According to MACE-MPA-0 (machine-learned potential), a Ge-for-C substitution in monoclinic AcCN2F in No. 11 (1 in 6) has an energy of substitution of 3.1 eV.
At the vdW-DF-cx level, a Sb-for-Bi substitution in monoclinic Cu2BiO4 in No. 15 (1 in 4) (remark: doubtful: it includes the strain energy of another functional's geometry) shows an energy of substitution of 0.5 eV.
At the mBEEF level, a Mg-for-Ga substitution (site 1 of 2) in γ-GaSe (1 in 14) (remark: doubtful: it includes the strain energy of another functional's geometry) shows an energy of substitution of 0.1 eV.
At the DFT (r2SCAN) level, rhombohedral Zn3Ga2Se6 in No. 146 shows a computed largest E_g near the Fermi energy of 1.722 eV and a computed energy gap between occupied and unoccupied states of 1.722 eV.
At the DFT-PBEsol level, monoclinic Ti2CSn in No. 12 shows a Debye temperature from elastic constants of 454.8 K.
At the hybrid DFT (HSE06) level, orthorhombic Zr4SiC2 in No. 63 shows a DOS near E_F (about ±0.4 eV) of 0.369 states/eV per atom.
At the DFT-PBEsol level, a Ti-for-vanadium substitution in scheelite LuVO4 (1 in 4) shows a total spin moment per cell of 1 μB and a largest single-site spin moment (m_max) of 0.125 μB.
At the DFT (r2SCAN) level, a Zr-for-Ta substitution (site 1 of 4) in cubic Ta15W in No. 221 (1 in 30) shows an energy of substitution of 0.5 eV.